Calculations on Sc on Si's site next to interstitial F in 4H-SiC in P63mc (in its lowest form at each charge) with HSE06 (remark: not checked against measurements) yield a lowest principal value of the force dipole tensor at defect charge q = -2, Fermi level at the top of the valence band (positive when it dilates the crystal) of 21.9 eV, a median eigenvalue of Pij for q = -2 and EF = Ev (positive = lattice expansion) of 25.6 eV and a largest elastic dipole eigenvalue at charge -2, Fermi energy at the valence-band maximum (positive if the lattice expands) of 30.1 eV.

With HSE06, we obtain for the sulfur-hydrogen pair (S_N–H_i) in zinc-blende boron nitride (in its lowest form at each charge) (remark: not checked against measurements) a lowest eigenvalue of the elastic dipole tensor in charge state 0 (positive for lattice expansion) of 32.0 eV, a second-largest principal component of the elastic dipole tensor for charge state 0 (positive if the defect expands the lattice) of 32.0 eV and a P1 in the 0 charge state (elastic dipole principal values ordered P1 ≥ P2 ≥ P3, positive for dilatation of the crystal) of 32.9 eV.

With HSE06, we obtain for molybdenum at an interstitial site (Mo_i) in α-quartz germanium dioxide in P3_121 (in the lowest form on its migration path) (remark: a rival form or path lies close; the supercell may bias an open shell's anisotropy; not checked against measurements) a lowest principal value of the force dipole tensor at defect charge q = +2, Fermi level at the top of the valence band (positive when it dilates the crystal) of 1.7 eV, a median eigenvalue of Pij for q = +2 and EF = Ev (positive = lattice expansion) of 6.7 eV and a largest elastic dipole eigenvalue at charge +2, Fermi energy at the valence-band maximum (positive if the lattice expands) of 7.4 eV.

Calculations on the nitrogen-silicon pair (N_O–Si_Hf) in hafnon (hafnium silicate) (in its lowest form at each charge) with r2SCAN (remark: not checked against measurements) yield a lowest principal value of the force dipole tensor at defect charge q = -1, Fermi level at the top of the valence band (positive when it dilates the crystal) of -15.4 eV, a median eigenvalue of Pij for q = -1 and EF = Ev (positive = lattice expansion) of -6.5 eV and a largest elastic dipole eigenvalue at charge -1, Fermi energy at the valence-band maximum (positive if the lattice expands) of 6.9 eV.

With r2SCAN, we obtain for the carbon-vacancy pair (C_O–V_O) in zircon-type ZrSiO4 (in the lowest form on its migration path) (remark: not checked against measurements) a lowest principal value of the force dipole tensor at defect charge q = -2, Fermi level at the top of the valence band (positive when it dilates the crystal) of 6.8 eV, a median eigenvalue of Pij for q = -2 and EF = Ev (positive = lattice expansion) of 8.1 eV and a largest elastic dipole eigenvalue at charge -2, Fermi energy at the valence-band maximum (positive if the lattice expands) of 9.4 eV.

With HSE06, we obtain for the carbon-lanthanum pair (C_O–La_Hf) in polar orthorhombic hafnium oxide in Pca2_1 (in its lowest form at each charge) (remark: not checked against measurements) a lowest principal value of the force dipole tensor at defect charge q = +1, Fermi level at the top of the valence band (positive when it dilates the crystal) of 11.9 eV, a median eigenvalue of Pij for q = +1 and EF = Ev (positive = lattice expansion) of 19.1 eV and a largest elastic dipole eigenvalue at charge +1, Fermi energy at the valence-band maximum (positive if the lattice expands) of 38.2 eV.

Calculations on substitutional scandium on the zinc site (Sc_Zn) in zinc-blende ZnS in F-43m (in its lowest form at each charge) with HSE06 (remark: not checked against measurements) yield a lowest eigenvalue of the elastic dipole tensor in charge state 0 (positive for lattice expansion) of 5.2 eV, a second-largest principal component of the elastic dipole tensor for charge state 0 (positive if the defect expands the lattice) of 5.2 eV and a P1 in the 0 charge state (elastic dipole principal values ordered P1 ≥ P2 ≥ P3, positive for dilatation of the crystal) of 6.3 eV.

Calculations on Li on Ga's site next to Zr on Ga's site in β-Ga2O3 in C2/m (in its lowest form at each charge) with HSE06 (remark: not checked against measurements) yield a lowest principal value of the force dipole tensor at defect charge q = -1, Fermi level at the top of the valence band (positive when it dilates the crystal) of 11.7 eV, a median eigenvalue of Pij for q = -1 and EF = Ev (positive = lattice expansion) of 12.1 eV and a largest elastic dipole eigenvalue at charge -1, Fermi energy at the valence-band maximum (positive if the lattice expands) of 13.8 eV.

With DD-r²SCAN, we obtain for As on Si's site next to Ga on Si's site in α-quartz SiO2 in P3221 (in its lowest form at each charge) (remark: the supercell may bias an open shell's anisotropy; not checked against measurements) a lowest principal value of the force dipole tensor at defect charge q = +1, Fermi level at the top of the valence band (positive when it dilates the crystal) of -3.1 eV, a median eigenvalue of Pij for q = +1 and EF = Ev (positive = lattice expansion) of 0.9 eV and a largest elastic dipole eigenvalue at charge +1, Fermi energy at the valence-band maximum (positive if the lattice expands) of 4.2 eV.

Calculations on the gallium-nitrogen pair (Ga_Hf–N_O) in HfZrO4 (HZO) in Pc (an ordered alloy, in its lowest form at each charge) with r2SCAN (remark: not checked against measurements) yield a lowest principal value of the force dipole tensor at defect charge q = +2, Fermi level at the top of the valence band (positive when it dilates the crystal) of -2.7 eV, a median eigenvalue of Pij for q = +2 and EF = Ev (positive = lattice expansion) of 4.8 eV and a largest elastic dipole eigenvalue at charge +2, Fermi energy at the valence-band maximum (positive if the lattice expands) of 9.4 eV.

With HSE06, we obtain for the calcium-titanium pair (Ca_Al–Ti_Al) in 2H-aluminum nitride (in its lowest form at each charge) (remark: not checked against measurements) a lowest eigenvalue of the elastic dipole tensor in charge state 0 (positive for lattice expansion) of 14.0 eV, a second-largest principal component of the elastic dipole tensor for charge state 0 (positive if the defect expands the lattice) of 22.1 eV and a P1 in the 0 charge state (elastic dipole principal values ordered P1 ≥ P2 ≥ P3, positive for dilatation of the crystal) of 22.9 eV.

Calculations on Zr on C's site in C in Fd-3m (in its lowest form at each charge) with DD-r²SCAN yield a lowest principal value of the force dipole tensor at defect charge q = -1, Fermi level at the top of the valence band (positive when it dilates the crystal) of 45.3 eV, a median eigenvalue of Pij for q = -1 and EF = Ev (positive = lattice expansion) of 45.3 eV and a largest elastic dipole eigenvalue at charge -1, Fermi energy at the valence-band maximum (positive if the lattice expands) of 55.5 eV.

Calculations on P on Si's site next to interstitial H in Si2N2O in Cmc21 (in its lowest form at each charge) with r2SCAN (remark: not checked against measurements) yield a lowest principal value of the force dipole tensor at defect charge q = -2, Fermi level at the top of the valence band (positive when it dilates the crystal) of 12.9 eV, a median eigenvalue of Pij for q = -2 and EF = Ev (positive = lattice expansion) of 15.4 eV and a largest elastic dipole eigenvalue at charge -2, Fermi energy at the valence-band maximum (positive if the lattice expands) of 22.5 eV.

With HSE06, we obtain for the sulfur-zinc pair (S_N–Zn_Ga) in wurtzite gallium nitride in P6_3mc (in its lowest form at each charge) (remark: not checked against measurements) a lowest eigenvalue of the elastic dipole tensor in charge state 0 (positive for lattice expansion) of 15.7 eV, a second-largest principal component of the elastic dipole tensor for charge state 0 (positive if the defect expands the lattice) of 16.5 eV and a P1 in the 0 charge state (elastic dipole principal values ordered P1 ≥ P2 ≥ P3, positive for dilatation of the crystal) of 17.2 eV.

Calculations on the silicon-silicon pair (Si_B–Si_B) in cubic boron arsenide in F-43m (in its lowest form at each charge) with DD-r²SCAN (remark: not checked against measurements) yield a lowest eigenvalue of the elastic dipole tensor in charge state 0 (positive for lattice expansion) of 14.8 eV, a second-largest principal component of the elastic dipole tensor for charge state 0 (positive if the defect expands the lattice) of 26.6 eV and a P1 in the 0 charge state (elastic dipole principal values ordered P1 ≥ P2 ≥ P3, positive for dilatation of the crystal) of 28.9 eV.

With DD-r²SCAN, we obtain for the aluminum-nitrogen pair (Al_Mg–N_O) in rock-salt magnesium oxide (in its lowest form at each charge) (remark: the supercell may bias an open shell's anisotropy; not checked against measurements) a lowest principal value of the force dipole tensor at defect charge q = +1, Fermi level at the top of the valence band (positive when it dilates the crystal) of -3.6 eV, a median eigenvalue of Pij for q = +1 and EF = Ev (positive = lattice expansion) of -1.0 eV and a largest elastic dipole eigenvalue at charge +1, Fermi energy at the valence-band maximum (positive if the lattice expands) of 2.6 eV.